Ni7Si in Fm-3m by TM => density of electronic states g(E) within roughly 0.2 eV on either side of the Fermi level 1.124 states/eV per atom, DOS spin polarization near E_F -62.03 %, maximum local spin moment 0.629 μ_B